Simulation summary

revTPSS run on LaCr₆S₈ (space group R-3, No. 148) finished: DOS within ~0.4 eV of EF = 0.445 states/eV per atom